DFT results

HISS predicts that interstitial H near the orthorhombic Hf0.5Zr0.5O2(100)/amorphous SiO2 interface (z = 2.8 Å into a-SiO2 (z = 0 at interface 2), nearest bonded atoms 1 O at q = +1, 1 Si and 1 Zr at q = -1) (remark: one site in one model; a metastable level in HSE06; its depth differs with its charge; the same calculation in HSE06 missed its lab check) has an ε(+1/0) above the valence band of orthorhombic-phase Hf0.5Zr0.5O2 of 5.70 eV and an ε(0/-1) above the valence band of orthorhombic-phase Hf0.5Zr0.5O2 of 3.02 eV.